DFT results

- Si–N bond-breaking reaction of Si(NH$_{2}$)$_{3}$-NH$_{2}$ (a cluster representing silicon nitride) with HF and HCl in water, 3 further explicit waters, etchant at 1 mol/L, its parts already together, associative path: DLPNO-CCSD(T)/CBS//B3LYP-D4 plus ωB97M-V/SMD solvation (remark: this method missed its lab check; the change with temperature is unreliable; ωB97M-V's Si-N barriers are far below those from measured etch rates) base-10 logarithm of the per-bond Eyring rate in s⁻¹ at 80 °C and a pre-associated etchant concentration of 1 mol L⁻¹ 6.8
- aqueous cleavage of the Ge-S bond of Ge(OH)3-SGeH3 (a cluster model of sulfur-passivated germanium) by HF2⁻, 3 further explicit waters, etchant at 1 mol/L, associative path: ωB97M-V/C-PCM//B3LYP-D4 (remark: this method missed its lab check; the change with temperature is unreliable) log10 of the Eyring rate constant per bond (s⁻¹) at 80 °C and 1 M etchant 3.8
- the aqueous cleavage of the B-N bond of B(OH)2-NHBH2 (a cluster model of boron nitride) by F⁻, 3 further explicit waters, etchant at 1 mol/L, associative path: ωB97M-V/C-PCM//B3LYP-D4 (remark: this method missed its lab check; the change with temperature is unreliable) log10 of the Eyring rate constant per bond (s⁻¹) at 80 °C and 1 M etchant -5.3
- Si-N bond breaking by H$_{3}$PO$_{4}$(aq) in SiCN modeled as a Si(CH$_{3}$)$_{3}$-NHSiH$_{3}$ cluster, 3 further explicit waters, etchant at 1 mol/L, direct path with no adduct: LC-ωPBE-D3(BJ)/SMD//B3LYP-D4 (remark: this method missed its lab check; the change with temperature is unreliable; ωB97M-V's Si-N barriers are far below those from measured etch rates) log10 of the Eyring rate constant per bond (s⁻¹) at 80 °C and 1 M etchant 4.2, log10 of the Eyring rate constant per bond (s⁻¹) at 160 °C and 1 M etchant 3.9
- aqueous cleavage of the Sn-O bond of Sn(CH3)(OH)2-OSn(OH)2CH3 (a cluster model of a tin-oxo resist) by HF with H3O⁺, 3 further explicit waters, etchant at 1 mol/L, its parts already together, a path on which the metal first binds the new group: PBE0-D3(BJ)/SMD//B3LYP-D4 (remark: this method missed its lab check; the change with temperature is unreliable; the metal has fewer neighbors than in many solids, so may react far more easily than its film; the metal may hold too few waters; ωB97M-V's barriers on metals are below measured ones; forms with a further bridge, which can be much lower, were left out) base-10 logarithm of the per-bond Eyring rate in s⁻¹ at 80 °C and a pre-associated etchant concentration of 1 mol L⁻¹ 7.0
- the aqueous cleavage of the Si-Si bond of Si(OH)3-SiH3 (a cluster model of silicon) by water, 3 further explicit waters, in pure water, associative path: ωB97M-V/C-PCM//B3LYP-D4 (remark: this method missed its lab check; the change with temperature is unreliable) log10 k (Eyring, per bond, k in s⁻¹, 80 °C, pure water) -3.9, log10 k (Eyring, per bond, k in s⁻¹, 160 °C, pure water) -2.5
- aqueous cleavage of the Si-O bond of Si(OSiH3)2(SiH3)-OSiH3 (a cluster model of silicon's native oxide) by acid hydrolysis with H3O⁺, 3 further explicit waters, etchant at 1 mol/L, associative path: ωB97M-V/C-PCM//B3LYP-D4 (remark: this method missed its lab check; the change with temperature is unreliable; probably too high, as the hydronium must stay beside the bond) log10 of the Eyring rate constant per bond (s⁻¹) at 80 °C and 1 M etchant -3.2, log10 of the Eyring rate constant per bond (s⁻¹) at 160 °C and 1 M etchant -2.2
- aqueous cleavage of the Si-N bond of Si(OH)3-NHSiH3 (a cluster model of silicon nitride) by water (helped by NH4⁺), 3 further explicit waters, etchant at 1 mol/L, associative path: PBE0-D3(BJ)/SMD//B3LYP-D4 (remark: this method missed its lab check; the change with temperature is unreliable; ωB97M-V's Si-N barriers are far below those from measured etch rates) log10 of the Eyring rate constant per bond (s⁻¹) at 80 °C and 1 M etchant 1.2
- the aqueous cleavage of the Zn-O bond of Zn(OH)(H2O)2-OSn(OH)3 (a cluster model of an oxide of In, Ga, Zn or Sn, such as IGZO or ITO) by HCl, 3 further explicit waters, etchant at 1 mol/L, its parts already together, a path on which the metal first binds the new group: ωB97M-V/C-PCM//B3LYP-D4 (remark: this method missed its lab check; the change with temperature is unreliable; the metal has fewer neighbors than in many solids, so may react far more easily than its film; the metal may hold too few waters; ωB97M-V's barriers on metals are below measured ones; forms with a further bridge, which can be much lower, were left out) base-10 logarithm of the per-bond Eyring rate in s⁻¹ at 80 °C and a pre-associated etchant concentration of 1 mol L⁻¹ 9.3
- the aqueous cleavage of the Si-O bond of Si(OH)3-OSiH3 (a cluster model of SiO2) by HO2⁻ (keeping its O-O bond), 3 further explicit waters, etchant at 1 mol/L, associative path: r2SCAN-D4/SMD//B3LYP-D4 (remark: this method missed its lab check; the change with temperature is unreliable) log10 of the Eyring rate constant per bond (s⁻¹) at 80 °C and 1 M etchant 3.2
- aqueous cleavage of the Si-F bond of Si(OSiH3)3-F (a cluster model of fluorinated SiO2) by H3PO4, 3 further explicit waters, etchant at 1 mol/L, associative path: LC-ωPBE-D3(BJ)/SMD//B3LYP-D4 (remark: this method missed its lab check; the change with temperature is unreliable) log10 of the Eyring rate constant per bond (s⁻¹) at 80 °C and 1 M etchant 0.4, log10 of the Eyring rate constant per bond (s⁻¹) at 160 °C and 1 M etchant 0.4
- HF$_{2}$⁻ attack on a Si(NH$_{2}$)$_{3}$-N(CH$_{3}$)$_{2}$ cluster representing SiCN with Si–N bond rupture in aqueous medium, 3 further explicit waters, etchant at 1 mol/L, associative path: LC-ωPBE-D3(BJ)/SMD//B3LYP-D4 (remark: this method missed its lab check; the change with temperature is unreliable; ωB97M-V's Si-N barriers are far below those from measured etch rates) log10 of the Eyring rate constant per bond (s⁻¹) at 80 °C and 1 M etchant 7.6
- H$_{3}$O⁺ attack on SiH(SiH$_{3}$)(OH)-SiH$_{3}$ (a molecular model of silicon) in water with hydrolysis of the Si–Si bond, 3 further explicit waters, etchant at 1 mol/L, associative path: LC-ωPBE-D3(BJ)/SMD//B3LYP-D4 (remark: this method missed its lab check; the change with temperature is unreliable; probably too high, as the hydronium must stay beside the bond) log10 of the Eyring rate constant per bond (s⁻¹) at 80 °C and 1 M etchant -13.7, log10 of the Eyring rate constant per bond (s⁻¹) at 160 °C and 1 M etchant -10.8
- aqueous Si-Si bond oxidation by H$_{2}$O$_{2}$ with added HCl in the SiH$_{2}$(SiH$_{3}$)-SiH$_{3}$ cluster used to model silicon, 3 further explicit waters, etchant at 1 mol/L, its parts already together, one-step oxidation: r2SCAN-D4/SMD//B3LYP-D4 (remark: this method missed its lab check; the change with temperature is unreliable) base-10 logarithm of the per-bond Eyring rate in s⁻¹ at 80 °C and a pre-associated etchant concentration of 1 mol L⁻¹ -1.9
- aqueous cleavage of the Si-H bond of Si(OSiH3)(SiH3)(OH)-H (a cluster model of silicon with oxygen) by HF2⁻, 3 further explicit waters, etchant at 1 mol/L, associative path: r2SCAN-D4/SMD//B3LYP-D4 (remark: this method missed its lab check; the change with temperature is unreliable) log10 of the Eyring rate constant per bond (s⁻¹) at 80 °C and 1 M etchant 5.6
- the aqueous cleavage of the Si-N bond of Si(NH2)3-NHSiH3 (a cluster model of silicon nitride) by water (helped by ethylenediamine), 3 further explicit waters, etchant at 1 mol/L, associative path: PBE0-D3(BJ)/SMD//B3LYP-D4 (remark: this method missed its lab check; the change with temperature is unreliable; probably overstates the barrier, as another protonated group would leave first; ωB97M-V's Si-N barriers are far below those from measured etch rates) log10 of the Eyring rate constant per bond (s⁻¹) at 80 °C and 1 M etchant 1.6